Simulation summary

Calculations on the reaction IrCp(CO)2* → Ir(CO)2* + (Cp)* on Ir(211) precovered with 5.5 H per nm² (surface cell area 1.82 nm²) with optB88-vdW//rev-vdW-DF2 (remark: the same calculation in rev-vdW-DF2 missed its lab check on clean surfaces' barriers; the saddle is mainly another motion than the bond's breaking; the clean surface's value is doubtful) yield a ΔE_TS relative to the clean surface (gas-phase reference for both) of 1.49 eV.
Calculations on a single Sc_Mo defect on a site 4.0 Å under the stepped (321) surface of Mo with rev-vdW-DF2 (remark: this method missed its lab check on pure metals) yield a substitutional energy of Sc at the Mo site (μ_Sc and μ_Mo from the pure solids) of -0.18 eV.
With DD-r2SCAN, we obtain for the Zn–C complex (Zn_Si–Cᵢ) in c-Si (total magnetic moment 0 μB for q = 0 and 1 μB for q = -1, metastable configuration at q = 0) (remark: the same atoms are lower as another defect; such values missed their lab check) an E_em for electron capture at q = 0 (vertical, if radiative) of 0.57 eV, a vertical absorption energy for exciting an electron from the defect at charge -1 to the conduction band of 0.70 eV, an E_em for hole capture at q = -1 (vertical, if radiative) of 0.45 eV and a vertical absorption energy for exciting a valence band electron to the defect at charge 0 of 0.57 eV.
Calculations on an O atom (bonded to 1 N at 1.54 Å and 2 Al at 1.77 to 1.84 Å; bonded to the added N; 5.1 Å into the amorphous Al2O3 from the interface) at an O vacancy with added N (charge +1; 5.3 Å into the amorphous Al2O3 from the interface) in a stack of amorphous Al₂O₃ film on amorphous InGaZn₄O₇ with HSE06 ΔSCF (remark: atoms' shifts narrowly missed their lab check; one small model of the interface) yield an O 1s BE shift (reference: mean peak position inside the amorphous Al₂O₃, defect absent) of 1.96 eV.
Calculations on an ordered monolayer of the phosphonic acid C12H27O3P (R-PO(OH)2 → RPO3H* + H*, R = dodecyl, H* on a surface anion) on bare β-Ga2O3(010) (4.37 molecules per nm², 3 per cell) with rev-vdW-DF2 (remark: protons moved, so the layer isn't quite the equation's product) yield a total number of gauche linkages in the tails of 0 per cell, an average number of bonds to the surface of 1.33 per molecule and a mean bond length between adsorbate O and surface Ga of 1.88 angstrom.
With LAK on r2SCAN geometries, we obtain for a Zn atom (bonded to 4 O at 1.94 to 2.04 Å) (the higher in coupling of 2 such) in amorphous In-Zn-O with In:Zn = 1:5 (quenched, defect-free, sample ID 3) (remark: such values missed their lab check; a learned potential made the glass) a C_Q(⁶⁷Zn) of 24.2 MHz.
Calculations on one impact of a neutral 25 eV Ar atom on β-Si3N4(0001) with 6.0 NH2 and 6.0 NH per nm², after adding 5.3 HCl per nm² (incident along the normal, on a line that passes 1.56 Å from Cl 2.5 Å above the top and 0.60 Å from H 0.7 Å above the top, slab at 0 K, at the moment of the greatest force on the projectile) with RPBE on r2SCAN geometries (remark: not checked against measurements; one trajectory, not a mean) yield an E_pot relative to the resting slab plus the isolated projectile of 12.79 eV.
With BEEF-vdW on rev-vdW-DF2 geometries, we obtain for an ordered monolayer of the phosphonic acid C7H9O3P (R-PO(OH)2 → RPO3H* + ½ H2, R = benzyl) on pristine TiN(100) (molecules packed at 4.48 per nm², 2 to a cell) (remark: this kind of calculation missed its lab check; such changes were mostly too negative) a coating-induced work function change of 0.71 eV.
Calculations on the Si–W complex (Si_Hf–W_Hf) in monoclinic HfO₂ in P2₁/c, no. 14 (charge 0, spin 1, about C1 symmetry, nucleus: Hf with 7 O at 2.07 to 2.30 Å, 3.33 Å from the atom with the most spin) with PBEsol on HSE06 geometries yield a Voronoi spin population of the atom of 0.009 electrons.
With PBEsol with a finer k-mesh on r2SCAN+rVV10 geometries, we obtain for a polar Pca2_1 ZrO₂(001) slab between the Ti faces of two TiN(111) electrodes shorted together (8 cation planes thick, rock-salt TiN strained to fit the film, abrupt single-domain model, polarization counted from cubic fluorite, with 1/2 O removed and 1/2 N added for each outermost cation at its top interface, polarized toward the top interface) (remark: not checked against measurements; includes any change in the interface's reconstruction) an energy change from the stoichiometric interface (relative to O2 and N2 at 0 K, uncorrected) of 1.64 eV per O replaced.
With r2SCAN with semicore states, we obtain for an O atom (bonded to 1 In and 2 Ga at 1.83 to 2.16 Å) in amorphous In-Ga-O with In:Ga = 2:1 (quenched, defect-free, sample ID 7) (remark: such values missed their lab check; a learned potential made the glass) a ¹⁷O NMR quadrupolar coupling parameter C_Q of 2.23 MHz.
With binary-encounter-Bethe (BEB) theory on G0W0 levels//ωB97X-D3(BJ), we obtain for gaseous GaMe2(CH2tBu) (name: dimethyl(neopentyl)gallium) (remark: this method missed its lab check) a σ_max (total electron-impact ionization) of 24.8 Å².
Calculations on Sn on Sb's site in Al2SbAs in P-4m2 (an ordered alloy, with the pure elements as reservoirs) with r2SCAN+rVV10 with HSE06 band edges (remark: not checked against measurements) yield a defect formation energy with E_F halfway between the VBM and CBM of 1.49 eV and a stable charge state q at midgap E_F of -1 e.
With PBEsol on HSE06 geometries, we obtain for Co on Hf's site in HfSiO4 in I41/amd (charge 0, spin 5/2, about Cs symmetry, nucleus: Co with 6 O at 1.98 to 2.12 Å, part of the defect and with the most spin) (remark: transition-metal guests' couplings missed their lab check; the orbital term is left out, and may be large) a ⁵⁹Co isotropic hyperfine parameter a of -114 MHz and an anisotropic ⁵⁹Co hyperfine parameter b (A∥ = a + 2b) of 13.5 MHz.
With r2SCAN on HSE06 geometries, we obtain for the Al–Hf complex (Al_Y–Hf_Y) in C-type Y₂O₃ (charge 0, spin 1/2, on the Y site with 6 O at a mean 2.28 Å and the Y site with 6 O at a mean 2.28 Å, about C1 symmetry, nucleus: O with 1 Hf at 2.08 Å and 3 Y at 2.27 to 2.33 Å, 4.16 Å from the atom with the most spin) (remark: in a test radical the isotropic part was over 25% off the all-electron value) a ¹⁷O Fermi contact term of -16.2 MHz and an electron–nuclear dipolar coupling constant T for ¹⁷O (A∥ = A_iso + 2T) of -2.72 MHz.
With r2SCAN, we obtain for vacancy-mediated Re diffusion in Hf in P6₃/mmc, no. 194 (replacing hafnium, with a hafnium-site vacancy as its partner) a magnetic moment of the rhenium atom in the minimum-energy configuration of 0 Bohr magnetons, a defect relaxation volume in the ground state of -18.4 Å^3 and a minimum Re-Hf distance in the ground state of 2.78 angstrom.
Calculations on an In atom (with a share of the trapped electrons; neighbours O at 2.08, 2.26, 2.26, 2.35 and 2.49 Å; nearest metal In at 3.02 Å; 2.81 Å from the defect) at interstitial H (charge -1; as a hydroxyl; nearest metals In at 2.6 Å, In at 2.8 Å, In at 2.8 Å, In at 2.8 Å and In at 3.2 Å) in amorphous In-Zn-O with In:Zn = 2:1 with LAK ΔSCF on r2SCAN geometries (remark: not checked against measurements; a learned potential made the glass; it may ionize in a larger cell; metals trap two of the electrons, and in HSE06 such forms are almost never as stable as charge +1; includes a lasting rearrangement of the glass; without the cell's charged background, about 0.2 eV higher per unit of positive charge) yield an In 3d chemical shift in binding energy, referenced to the average of all In sites in the defect-free film of -0.40 eV.
Calculations on RuCl₄ + HCl → RuHCl₅ (gas phase, oxidative addition) with ωB97X-D3(BJ) yield a Cl–H bond length (reacting bond, second reactant) of 1.28 angstrom, a MBO of the reacting Cl–H bond in reactant 2 of 0.99 and a Cl Hirshfeld charge (reactant 2) of -0.13 e.
Calculations on initially bare hexagonal La2O3(0001), after replacing 7.5 O per nm² by 2 Cl each (1.20 nm² cell) with r2SCAN+rVV10 (remark: a rebuilt layer, which a real surface needn't reach; from a provisional projection) yield a ⟨ICOHP⟩ of intact La–O back bonds, before modification, surface La sites taking up 2 added Cl of -3.64 eV and a mean ICOHP per intact La–O back bond in the modified surface, surface La carrying 2 added Cl of -4.14 eV.
Calculations on gaseous TaF5(C2H4) (name: (ethylene)pentafluorotantalum) with binary-encounter-Bethe (BEB) theory on G0W0 levels//ωB97X-D3(BJ) (remark: not checked against measurements) yield a σ_max (total electron-impact ionization) of 14.5 Å² and an electron impact energy at maximum σ_ion of 102 eV.
Calculations on the Cd–Mg complex (Cd_Ga–Mg_Ga) in wurtzite GaN (global-minimum configuration found for each charge state) with HSE06 (remark: not checked against measurements) yield a hydrostatic strain-induced shift in formation energy for charge state q = 0 at ΔV/V = -1.5% of 222 meV, a hydrostatic strain-induced shift in formation energy for charge state q = 0 at ΔV/V = +1.5% of -220 meV, a strain-induced shift in formation energy under -2% in-plane biaxial strain on (001), charge state q = 0 of 501 meV, a strain-induced shift in formation energy under +2% in-plane biaxial strain on (001), charge state q = 0 of -545 meV, a formation energy at -1% strain under [100] uniaxial stress relative to the unstrained crystal, charge state 0, energetically most favourable orientation of 60 meV and a formation energy at +1% strain under [100] uniaxial stress relative to the unstrained crystal, charge state 0, energetically most favourable orientation of -127 meV.
Calculations on the etch step *Ga + *SbH2 + HBr(g) → *Ga-Br + SbH3(g) (HBr turning SbH2 into SbH3; once the site has reacted with 2 HBr) on pristine GaSb(110) (1.58 nm² surface cell) with RPBE//r2SCAN+rVV10 (remark: not checked against measurements; a better way to the gas may need less) yield a desorption energy of the gas-phase product of -0.30 eV.
Calculations on the aqueous oxidation of the Si-H bond of SiH-H on an edge of a ten-atom cage cut from silicon and capped with H, as on a (100) face (a cluster model of silicon) by H2O2 with F⁻ (3 further explicit waters, etchant at 1 mol/L, its parts already together, multistep oxidation) with PBE0-D3(BJ)/SMD//B3LYP-D4 (remark: this method missed its lab check; the change with temperature is unreliable) yield a per-bond log10 TST rate (rate in s⁻¹) for 1 M preassociated etchant at T = 80 °C of -4.7.
With LAK on r2SCAN geometries, we obtain for a Zn atom (bonded to 4 O; 2.75 Å from the defect) at interstitial H (charge +1; as a hydroxyl; nearest metals Zn at 2.4 Å, Ga at 2.6 Å, Zn at 2.6 Å, Zn at 2.7 Å and In at 2.8 Å) in amorphous In-Ga-Zn-O (In:Ga:Zn = 5:1:6) (remark: such values missed their lab check; a learned potential made the glass) a C_Q(⁶⁷Zn) of 21.5 MHz.